DFT results

When O interstitial in an amorphous In-Zn mixed oxide (In:Zn = 2:1 by moles of metal) (charge -1, with O bonded to Zn at 2.02 Å, In at 2.10 Å, In at 2.17 Å, In at 2.65 Å) is calculated with r²SCAN (remark: a learned potential made the glass), the Bader charge of that O is -1.14 e.
When O at an interstitial site in low-density amorphous InGaZnO4, ρ = 4.75 g cm⁻³ (charge -1, with O bonded to Ga at 1.91 Å, In at 2.27 Å) is calculated with r²SCAN (remark: a learned potential made the glass), the Bader charge of that O is -0.77 e.
We ran r²SCAN on interstitial O in amorphous In-Ga-Zn oxide (In:Ga:Zn = 4:1:1) (charge -1, with O bonded to In at 2.10 Å, In at 2.13 Å) (remark: a learned potential made the glass) and found that its Bader charge of that O is -0.78 e.
We ran r²SCAN on interstitial O in amorphous Ga2O3 (charge -1, with O bonded to Ga at 1.82 Å, Ga at 1.98 Å, Ga at 1.99 Å) (remark: a learned potential made the glass; a lower form of another sort isn't counted) and found that its Bader charge of that O is -1.16 e.
When O_i defect in amorphous In-Ga-Zn oxide, cation ratio In:Ga:Zn = 3:1:1 (charge -1, with O bonded to In at 2.05 Å, In at 2.11 Å, In at 2.16 Å) is calculated with r²SCAN (remark: a learned potential made the glass; a lower form of another sort isn't counted), the Bader charge of that O is -1.27 e.